Computed values

Within r²SCAN, InCuAg<sub>2</sub> (Imm2) is found to have a resistivity at 300 K of 6.1 μΩ cm. Within r²SCAN, ordered Ti<sub>2</sub>Ge<sub>0.5</sub>Si<sub>0.5</sub>C (P-6m2) is found to have a resistivity at 300 K of 21.2 μΩ cm. Experiment gives AlMo3 (Pm-3n) a resistivity of 45.9 μΩ cm (293 K). Within r²SCAN, AlMo<sub>3</sub> (Cmcm) is found to have a resistivity at 300 K of 44.7 μΩ cm. V<sub>6</sub>CN<sub>2</sub> (P312) was studied in r²SCAN, where its resistivity at 300 K equals 29.1 μΩ cm. Within r²SCAN, V<sub>2</sub>CO (R3m) (remark: doubtful) is found to have a resistivity at 300 K of 66.9 μΩ cm. Within GGA-PBEsol, PtZr<sub>2</sub>Ti (Ama2) is found to have a resistivity at 300 K of 75.2 μΩ cm. Nb<sub>2</sub>VTiN<sub>2</sub> (Imm2) (keeping the TiVMo<sub>2</sub>N<sub>2</sub> lattice) was studied in GGA-PBEsol, where its resistivity at 300 K equals 50.0 μΩ cm. Experimentally, unstrained Ti (α, hcp, P63/mmc) has a resistivity of 42 μΩ cm (293 K). Within r²SCAN, hcp Ti ((10-10) plane strained biaxially by +1.5%, remaining dimensions unchanged) is found to have a resistivity at 300 K of 49.2 μΩ cm.